Simulation summary

When a Rb₂SiF₆(110) slab (Fm3̄m) (film thickness 9.1 Å) is calculated with SevenNet-l3i5 (machine-learned potential), the surface energy is 0.18 J/m². When Sc3MgC (Pm-3m) is calculated with GGA-PBEsol, the density of states within about 0.4 eV of the Fermi level is 1.003 states/eV per atom, the shear modulus (Hill average) is 49.41 GPa, the Young's modulus (Hill average) is 125.0 GPa, the elastic constant C11 is 134.5 GPa, the elastic constant C12 is 65.73 GPa and the elastic constant C44 is 62.99 GPa.